AlSb [I-4m2, tetragonal] | r2SCAN+D3(BJ) | density of states within about 0.2 eV of the Fermi energy: 0.353 states/eV per atom | average vF: 12.21 10⁵ m/s
Ta2NbCrV2C4 [Pm, monoclinic], on the lattice of Ta2HfNbV2C4 | AM05 | density of states within about 0.2 eV of the Fermi energy: 0.606 states/eV per atom | largest on-site spin moment: 0.004 μ_B
TaNbCo4 [F-43m, cubic], +2% uniaxial strain along [001], other dimensions held | DFT (PBE) | density of states within about 0.2 eV of the Fermi energy: 1.547 states/eV per atom | degree of spin polarisation around EF: -13.79 % | largest on-site spin moment: 0.298 μ_B | energy difference ΔE with respect to the unstrained lattice: 5.311 meV per atom | stress along the uniaxial loading direction (positive for tension): 6.844 GPa
Sn3CGe2 [I-4m2, tetragonal] | DFT (PBE) | density of states within about 0.2 eV of the Fermi energy: 0.183 states/eV per atom
PtCu3 [C2/m, monoclinic], -0.75% biaxial strain in the (100) plane | DFT (PBEsol) | density of states within about 0.2 eV of the Fermi energy: 0.371 states/eV per atom | average vF: 6.555 10⁵ m/s | energy difference ΔE with respect to the unstrained lattice: 1.721 meV per atom | ⟨σ∥⟩ (tension positive): -2.723 GPa
MoW3 [Fm-3m, cubic] | DFT (PBEsol) | density of states within about 0.2 eV of the Fermi energy: 0.515 states/eV per atom | average vF: 5.271 10⁵ m/s
AgLiO [P4/mmm] | DFT (PBEsol) | density of states within about 0.2 eV of the Fermi energy: 0.121 states/eV per atom | isotropic shear modulus μ (Hill approximation): 37.72 GPa | E_VRH: 98.79 GPa | elastic stiffness constant C11: 152.8 GPa | elastic stiffness constant C12: 12.92 GPa | elastic stiffness constant C13: 39.30 GPa
CuZnSn2O6 [R3, rhombohedral] | vdW-DF-C09 | density of states within about 0.2 eV of the Fermi energy: 0.399 states/eV per atom | degree of spin polarisation around EF: -99.61 % | largest on-site spin moment: 0.595 μ_B
ZrMo2HfSi4 [Pmm2, orthorhombic], at 4 GPa | r2SCAN meta-GGA | density of states within about 0.2 eV of the Fermi energy: 0.382 states/eV per atom
Mn3Fe5 [Cmm2, orthorhombic], +6.75% shear strain between [100] and [001] | DFT (PBEsol) | density of states within about 0.2 eV of the Fermi energy: 1.209 states/eV per atom | degree of spin polarisation around EF: 45.16 % | largest on-site spin moment: 2.296 μ_B | energy difference ΔE with respect to the unstrained lattice: 22.86 meV per atom | shear stress τ: 10.05 GPa
Cr3Co3Ir2 [P-6m2, hexagonal], +0.8% biaxial strain in the (0001) plane | r2SCAN meta-GGA | density of states within about 0.2 eV of the Fermi energy: 1.029 states/eV per atom | energy difference ΔE with respect to the unstrained lattice: 2.888 meV per atom | ⟨σ∥⟩ (tension positive): 4.773 GPa
L12 FeNi3 | DFT (PBE) | density of states within about 0.2 eV of the Fermi energy: 0.729 states/eV per atom | average vF: 3.305 10⁵ m/s | degree of spin polarisation around EF: -59.31 % | largest on-site spin moment: 2.867 μ_B [measured: ordered moment 3.1 μB (single crystal, for Fe, 300 K, atomically ordered, neutron scattering)]
PtPb2 [I4/mmm, tetragonal] | DFT (PBEsol) | density of states within about 0.2 eV of the Fermi energy: 0.602 states/eV per atom | average vF: 7.540 10⁵ m/s
Sn3Bi2 [Pn-3m, cubic], at 1 GPa | DFT (PBEsol) (remark: doubtful: the k-mesh, or the interpolation on it, may be too coarse) | density of states within about 0.2 eV of the Fermi energy: 0.302 states/eV per atom
TaNb2B2 [P4/mbm, tetragonal], +4.5% biaxial strain in the (001) plane | WC | density of states within about 0.2 eV of the Fermi energy: 0.351 states/eV per atom
GeZn2PSb [P4mm], at 6 GPa | DFT (PBEsol) | density of states within about 0.2 eV of the Fermi energy: 0.353 states/eV per atom
PdCoO2 delafossite, -1.2% uniaxial strain along [11-20] | DFT (PBE) (remark: doubtful) | density of states within about 0.2 eV of the Fermi energy: 0.205 states/eV per atom
PbSiGe2 [R3m, rhombohedral] | rSCAN | density of states within about 0.2 eV of the Fermi energy: 0.104 states/eV per atom
NbRuCoAl [P4mm, tetragonal], +2% uniaxial strain along [001], other dimensions held | DFT (PBEsol) | density of states within about 0.2 eV of the Fermi energy: 0.784 states/eV per atom | average vF: 2.726 10⁵ m/s | energy difference ΔE with respect to the unstrained lattice: 5.728 meV per atom | stress along the uniaxial loading direction (positive for tension): 6.836 GPa
Fe2Pt2PdNi3 [Pmm2, orthorhombic], -3% uniaxial strain along [001] | DFT (PBEsol) | density of states within about 0.2 eV of the Fermi energy: 0.880 states/eV per atom | degree of spin polarisation around EF: -56.90 % | largest on-site spin moment: 3.039 μ_B | energy difference ΔE with respect to the unstrained lattice: 6.437 meV per atom | stress along the uniaxial loading direction (positive for tension): -5.116 GPa
W2CoNiSi2 [R-3m, rhombohedral] | DFT (PBEsol) | density of states within about 0.2 eV of the Fermi energy: 0.508 states/eV per atom | degree of spin polarisation around EF: 14.84 % | largest on-site spin moment: 0.876 μ_B
MgSnGe2Sb4 [Cm], -1.5% uniaxial strain along [010] | r2SCAN meta-GGA | density of states within about 0.2 eV of the Fermi energy: 0.335 states/eV per atom | stress along the uniaxial loading direction (positive for tension): -1.576 GPa
AgNiZn [P-62m, hexagonal] | DFT (PBEsol) | density of states within about 0.2 eV of the Fermi energy: 0.429 states/eV per atom
Hg2TiMnO6 [P4/mmm, tetragonal] | DFT (PBE) (remark: doubtful) | density of states within about 0.2 eV of the Fermi energy: 0.212 states/eV per atom | degree of spin polarisation around EF: 25.62 %